Simulation summary

At the r²SCAN with half a core hole level, an O atom (neighbours Zn at 1.97 Å (which has 5 O), In at 2.06 Å (5 O), In at 2.06 Å (5 O)) in amorphous InGaZnO4 of low density (5.24 g/cm³) (defect-free, quenched sample 2, 1 eV broadening, energy scale calibrated to ZnO's measured peak) (remark: not checked against measurements; a learned potential made the glass) shows a peak cross-section of the O K-edge absorption (1st of 5 peaks) of 0.81 Mb, a peak cross-section of the O K-edge absorption (2nd of 5 peaks) of 0.89 Mb, a peak cross-section of the O K-edge absorption (3rd of 5 peaks) of 0.84 Mb, a peak cross-section of the O K-edge absorption (4th of 5 peaks) of 0.44 Mb and a peak cross-section of the O K-edge absorption (5th of 5 peaks) of 0.45 Mb.
According to r²SCAN with a full core hole, an O atom (neighbours Ga at 1.88 Å (which has 4 O), In at 2.17 Å (6 O), In at 2.24 Å (6 O), In at 2.38 Å (5 O)) in amorphous multicomponent oxide with In, Ga and Zn cations in a mole ratio of 3:1:1 (defect-free, quenched sample 1, 1 eV broadening, energy scale calibrated to ZnO's measured peak) (remark: not checked against measurements; a learned potential made the glass) has a peak cross-section of the O K-edge absorption (1st of 3 peaks) of 1.50 Mb, a peak cross-section of the O K-edge absorption (2nd of 3 peaks) of 0.68 Mb and a peak cross-section of the O K-edge absorption (3rd of 3 peaks) of 0.62 Mb.